Within DD-PBE0 on HSE06 geometries, a chlorine-for-oxygen substitution in m-zirconium dioxide (net charge +2, electron spin 1/2, host O site with 3 bonds to Zr averaging 2.09 Å, symmetry close to C1) (remark: this charge is never the stable one) is found to have a N↑ − N↓ summed over all Cl atoms of 0.17 electrons, a N↑ − N↓ summed over all O atoms of 0.86 electrons and a N↑ − N↓ summed over all Zr atoms of -0.03 electrons. A chlorine interstitial complexed with sulfur at a substitutional site in silicon (charge state 0, total spin 1/2, point group approx. Cs) was studied in r2SCAN on HSE06 geometries, where its N↑ − N↓ summed over all Cl atoms equals 0.03 electrons, its N↑ − N↓ summed over all S atoms equals 0.02 electrons and its N↑ − N↓ summed over all Si atoms equals 0.95 electrons.